DFT results

Crystal & Symmetry & Case & Functional & Remark & Result \\
\hline
TaTc & Pm-3m & (100) surface & DFT (r2SCAN) & - & surface energy 3.4 J/m² \\
Yb-Pd-Sn compound YbPdSn2 & No. 63 & - & DFT (r2SCAN) & - & spin polarisation of the current, negative for the minority spin 0.00 %; lowest plasma frequency of any direction 3.82 eV; highest plasma frequency of any direction 3.91 eV; resistivity times mean free path 17.9 10⁻¹⁶ Ω m²; resistivity times mean free path, along the best axis 17.7 10⁻¹⁶ Ω m²; resistivity times mean free path, along the worst axis 18.2 10⁻¹⁶ Ω m² \\
TlInSeS & R3m & temperature: 300, bands: hse06, carriers: electrons, doping: 19 & AMSET without the carriers' screening of phonons (r²SCAN's bands fitted to HSE06's, with spin-orbit coupling) & - & mobility of electrons at 300 K by AMSET 108 cm²/(V s); mobility of electrons at 300 K by AMSET along the second-best axis 90 cm²/(V s); share of polar phonons in the pure crystal's scattering of electrons at 300 K 99 %; rate at which polar phonons scatter electrons in the pure crystal at 300 K 72.8 per ps; mobility with 10¹⁹ electrons per cm³ at 300 K by AMSET 93 cm²/(V s); conductivity with 10¹⁹ electrons per cm³ at 300 K by AMSET 148 S/cm \\
Ag6TeO12 & No. 148 & - & hybrid DFT (HSE06) & - & calculated band gap 1.1 eV \\
zinc beryllium telluride (ZnBeTe2) & No. 115 & - & r²SCAN+rVV10 & - & lattice thermal conductivity along a at 300 K by the Boltzmann equation in r2SCAN 22.65 W/(m K); lattice thermal conductivity along b at 300 K by the Boltzmann equation in r2SCAN 22.65 W/(m K); lattice thermal conductivity along c at 300 K by the Boltzmann equation in r2SCAN 18.86 W/(m K); free path beyond which half of the heat is carried at 300 K by the Boltzmann equation in r2SCAN 119.4 nm; mean lattice thermal conductivity with one isotope of each element at 300 K by the Boltzmann equation in r2SCAN 23.41 W/(m K); share of the heat-carrying phonons' scattering that is by four-phonon collisions at 300 K by the Boltzmann equation in r2SCAN 11.6 % \\
(100)-oriented K2HgGeTe4 surface & No. 121 & - & DFT (r2SCAN) & - & ionization energy 5.4 eV \\
Sc4P3S & No. 221 & - & DFT (r2SCAN) & - & formation energy -1.9 eV per atom \\
samarium oxyfluoride & No. 166 & - & hybrid DFT (HSE06) & 4f levels left out & calculated band gap 6.2 eV \\